First-principles data

compound  case  method  remark  IR band intensity per simulation cell (electric field along the surface normal) [km/mol]
low-cristobalite SiO<sub>2</sub>(101) (single-silanol coverage: 4.9 nm⁻²)  band of the O-C stretch of CH bonded to two C and O (mixed with the rock of CH3 bonded to C; the higher in wavenumber of 2 such; one mode per cell) at the reacting site after the step O-SiMe3* + [AlMe2(OiPr)]2 → O-Al2Me3(OiPr)2* + SiMe4 (earlier: SiMe3(NMe2) binds at O-H and loses NMe2 as HNMe2), 1.6 nm² cell  rev-vdW-DF2  not checked against measurements; the product may have lower forms  9.6